According to r2SCAN+rVV10, CsCuAl2Br8 in P-3 has a formation energy of -1.27 eV per atom.
According to r2SCAN+U, TiCr4La4BaO15 in Cmmm, no. 65 has an electrons per atom (filled shells, Cr 3d) of 4.1, a band centre from the valence band top (filled shells, Cr 3d) of -2.49 eV, an electrons per atom (filled shells, Ti 3d) of 1.9, a band centre from the valence band top (filled shells, Ti 3d) of -4.49 eV, an electrons per atom (filled shells, O 2p) of 5.0 and a band centre from the valence band top (filled shells, O 2p) of -3.42 eV.